{"formula": "CdBiO2Cl", "sg": "P21/m", "case": "for T = 300 K", "xc": "r2SCAN+rVV10", "cubic forces at classical thermal displacements percent of harmonic": 17, "four phonon percent of heat carrying phonons scattering": 14, "tunnelling percent of conductivity": 8}
{"formula": "V2Ni3O8", "sg": "Cmce", "case": "for T = 300 K", "xc": "r2SCAN+U", "lattice thermal conductivity [W/(m K)]": 12, "isotopically pure lattice thermal conductivity [W/(m K)]": 12, "lattice thermal conductivity in 100 nm grains [W/(m K)]": 6.7, "lattice thermal diffusivity [mm²/s]": 4.3, "isochoric heat capacity [MJ/(m³ K)]": 2.86, "heat capacity weighted anharmonic linewidth percent of frequency": 1.4}